Calculated properties

C17H13F4NOS in P-1, No. 2; hybrid DFT (HSE06); calculated band-gap energy: 3.83 eV